C24H30O18P6Tb2 (P-1)
functional: r2SCAN+rVV10
mean Bader basin volume (Tb): 14.3 Å³
mean Bader basin volume (H): 5.5 Å³
mean Bader basin volume (C): 10.6 Å³
mean Bader basin volume (P): 3.5 Å³
mean Bader basin volume (O): 18.1 Å³

MgHf4S8 (C2/m)
functional: r²SCAN
mean Bader basin volume (Mg): 5.8 Å³
mean Bader basin volume (Hf): 12.5 Å³
mean Bader basin volume (S): 27.8 Å³

Rb3Cd2ZnF9 (P-3m1)
functional: r²SCAN
mean Bader basin volume (Rb): 24.1 Å³
mean Bader basin volume (Cd): 13.6 Å³
mean Bader basin volume (Zn): 8.5 Å³
mean Bader basin volume (F): 14.6 Å³

Zn2SnO4 (Cmmm)
functional: r²SCAN
mean Bader basin volume (Zn): 10.4 Å³
mean Bader basin volume (Sn): 10.1 Å³
mean Bader basin volume (O): 12.7 Å³

C15H10N4 (P-1)
functional: r2SCAN+rVV10
mean Bader basin volume (C): 10.3 Å³
mean Bader basin volume (H): 6.8 Å³
mean Bader basin volume (N): 20.0 Å³

La12MgGe5 (Immm)
functional: r²SCAN
mean Bader basin volume (La): 31.3 Å³
mean Bader basin volume (Mg): 39.7 Å³
mean Bader basin volume (Ge): 31.5 Å³

Cs2PuO2Br4 (P21/c)
functional: r2SCAN+U
mean Bader basin volume (Cs): 39.3 Å³
mean Bader basin volume (Pu): 16.5 Å³
mean Bader basin volume (O): 17.9 Å³
mean Bader basin volume (Br): 42.4 Å³

CaLaPdPt (F-43m)
functional: r²SCAN
mean Bader basin volume (Ca): 13.3 Å³
mean Bader basin volume (La): 21.1 Å³
mean Bader basin volume (Pd): 26.7 Å³
mean Bader basin volume (Pt): 30.5 Å³

Na4Ag3Br8 (C2/m)
functional: r2SCAN+rVV10
mean Bader basin volume (Na): 9.0 Å³
mean Bader basin volume (Ag): 19.5 Å³
mean Bader basin volume (Br): 35.1 Å³

Zn3MnF8 (Cm)
functional: r2SCAN+U
mean Bader basin volume (Zn): 9.1 Å³
mean Bader basin volume (Mn): 10.6 Å³
mean Bader basin volume (F): 14.9 Å³

C8H22CeCl3O3 (P-1)
functional: r2SCAN+rVV10
mean Bader basin volume (Ce): 18.5 Å³
mean Bader basin volume (H): 6.3 Å³
mean Bader basin volume (C): 8.8 Å³
mean Bader basin volume (O): 15.2 Å³
mean Bader basin volume (Cl): 30.4 Å³

BaAuIn2Sn (I4mm)
functional: r²SCAN
mean Bader basin volume (Ba): 28.4 Å³
mean Bader basin volume (Au): 29.7 Å³
mean Bader basin volume (In): 25.2 Å³
mean Bader basin volume (Sn): 32.0 Å³

NdPdSb2 (P4/nmm)
functional: r²SCAN
mean Bader basin volume (Nd): 20.7 Å³
mean Bader basin volume (Pd): 19.5 Å³
mean Bader basin volume (Sb): 29.7 Å³

LiAcTeO5 (C2/c)
functional: r²SCAN
mean Bader basin volume (Li): 3.1 Å³
mean Bader basin volume (Ac): 21.6 Å³
mean Bader basin volume (Te): 8.3 Å³
mean Bader basin volume (O): 14.7 Å³

Ca4AuInPb2 (R-3m)
functional: r²SCAN
mean Bader basin volume (Ca): 15.2 Å³
mean Bader basin volume (Au): 37.8 Å³
mean Bader basin volume (In): 36.5 Å³
mean Bader basin volume (Pb): 43.9 Å³

PtP2O6 (Pmna)
functional: r²SCAN
mean Bader basin volume (Pt): 23.3 Å³
mean Bader basin volume (P): 2.9 Å³
mean Bader basin volume (O): 15.5 Å³

V2Mn4Ga3C3 (C2/c)
functional: r²SCAN
mean Bader basin volume (V): 9.1 Å³
mean Bader basin volume (Mn): 10.2 Å³
mean Bader basin volume (Ga): 16.8 Å³
mean Bader basin volume (C): 10.1 Å³

AgAu2In2 (Pmmn)
functional: r²SCAN
mean Bader basin volume (Ag): 19.1 Å³
mean Bader basin volume (Au): 23.1 Å³
mean Bader basin volume (In): 20.1 Å³

Cs2RbLuCl6 (Fm-3m)
functional: r2SCAN+rVV10
mean Bader basin volume (Cs): 43.7 Å³
mean Bader basin volume (Rb): 25.0 Å³
mean Bader basin volume (Lu): 12.9 Å³
mean Bader basin volume (Cl): 36.9 Å³

BaMg2Si2O7 (C2/c)
functional: r²SCAN
mean Bader basin volume (Ba): 24.7 Å³
mean Bader basin volume (Mg): 5.0 Å³
mean Bader basin volume (Si): 2.8 Å³
mean Bader basin volume (O): 16.8 Å³

Y4GaBi (C2/c)
functional: r²SCAN
mean Bader basin volume (Y): 23.4 Å³
mean Bader basin volume (Ga): 33.6 Å³
mean Bader basin volume (Bi): 45.4 Å³

Zr3Ir2Cu (Cmmm)
functional: r²SCAN
mean Bader basin volume (Zr): 13.4 Å³
mean Bader basin volume (Ir): 24.3 Å³
mean Bader basin volume (Cu): 17.2 Å³

La2ScAu3Al4 (P-4m2)
functional: r²SCAN
mean Bader basin volume (La): 23.1 Å³
mean Bader basin volume (Sc): 13.0 Å³
mean Bader basin volume (Au): 34.3 Å³
mean Bader basin volume (Al): 13.6 Å³

Ca2Cr2O5 (Ima2)
functional: r2SCAN+U
mean Bader basin volume (Ca): 11.6 Å³
mean Bader basin volume (Cr): 8.8 Å³
mean Bader basin volume (O): 13.9 Å³

HfZrNiP (P21/m)
functional: r²SCAN
mean Bader basin volume (Hf): 14.2 Å³
mean Bader basin volume (Zr): 14.6 Å³
mean Bader basin volume (Ni): 17.1 Å³
mean Bader basin volume (P): 19.7 Å³

TaNiPt6 (Fmmm)
functional: r²SCAN
mean Bader basin volume (Ta): 11.7 Å³
mean Bader basin volume (Ni): 10.7 Å³
mean Bader basin volume (Pt): 16.2 Å³

C10H8Er2N4O14S (C2/c)
functional: r2SCAN+rVV10
mean Bader basin volume (Er): 12.1 Å³
mean Bader basin volume (C): 7.5 Å³
mean Bader basin volume (O): 15.7 Å³
mean Bader basin volume (N): 13.8 Å³
mean Bader basin volume (H): 2.9 Å³
mean Bader basin volume (S): 3.5 Å³

AgGa5Te8 (P-42m)
functional: r2SCAN+rVV10
mean Bader basin volume (Ag): 24.6 Å³
mean Bader basin volume (Ga): 18.3 Å³
mean Bader basin volume (Te): 39.2 Å³

IrSbS (Pbca)
functional: r²SCAN
mean Bader basin volume (Ir): 19.1 Å³
mean Bader basin volume (Sb): 19.6 Å³
mean Bader basin volume (S): 18.3 Å³

La6RhPt5 (C2/m)
functional: r²SCAN
mean Bader basin volume (La): 21.8 Å³
mean Bader basin volume (Rh): 29.9 Å³
mean Bader basin volume (Pt): 32.0 Å³

W2OsB2 (Pnnm)
functional: r²SCAN
mean Bader basin volume (W): 12.5 Å³
mean Bader basin volume (Os): 15.9 Å³
mean Bader basin volume (B): 7.5 Å³

KIn3S5 (C2/m)
functional: r²SCAN
mean Bader basin volume (K): 22.9 Å³
mean Bader basin volume (In): 15.6 Å³
mean Bader basin volume (S): 29.3 Å³